Computed values

formula, space group, functional, remark, formation enthalpy [eV/atom]
Eu3Nd4Hg3, P63mc, PBE+U, -, -0.3
intermetallic NiZn2Ga, P63/mmc, PBEsol, -, -0.2
Ni6Au2Sn4BiSb, P1, PET-OMat-S (machine-learned potential), -, -0.1
Al2 As1 Ga2 Sb3, Fmm2, PBEsol, -, -0.2
C2H7N3S2, P-1, TM, doubtful: it includes the strain energy of another functional's geometry, 0.0
intermetallic Ir3Ag2Cu2, I4mm, optB88-vdW, -, 0.2
intermetallic MnCo6, C2/m, SevenNet-l3i5 (machine-learned potential), -, 0.0
Mg4FeSTe4, I-4, HSE06, doubtful: it includes the strain energy of another functional's geometry, -1.0
intermetallic CaCu2Ga, R-3m, TM, -, -0.2
intermetallic CoPtCu2Al4, P4mm, r²SCAN, doubtful: it relaxed to a cell whose proportions differ from the given one's by over 8%, -0.5
intermetallic Au2CuZn, P4/mmm, GAM, -, -0.1
Pt6InAl, P4/mmm, HSE06, doubtful: it includes the strain energy of another functional's geometry, -0.7
In3Ga3NSb5, Pmm2, r²SCAN, -, 0.2
yttrium zirconium germanide YZrGe, P4/nmm, r²SCAN, -, -0.8
Hf1 Nb1 S1 Te3, P3m1, HSE06, doubtful: it includes the strain energy of another functional's geometry, -0.8
tantalum iron phosphide TaFe2P2, P-3m1, HSE06, doubtful: it includes the strain energy of another functional's geometry, -0.1
Ag4ZrTe4, I-42m, PET-OMat-S (machine-learned potential), -, -0.4
1T-niobium diselenide, -, rev-vdW-DF2, -, -0.9
intermetallic SrNi2Ga2, I4/mmm, PBEsol, -, -0.4
Co3Pt2Si5, C2/m, LDA, doubtful: it includes the strain energy of another functional's geometry, -0.4
intermetallic Ir5Ag, P4/mmm, RPA@r²SCAN, -, 0.1
cadmium osmium fluoride CdOsF6, R-3, r²SCAN, -, -2.0
Mg1 Se2 Te1 Zn2, P3m1, HSE06, -, -0.9
Cd3Ge5Se2Te6, Cm, r²SCAN, doubtful: it includes the strain energy of another functional's geometry, -0.2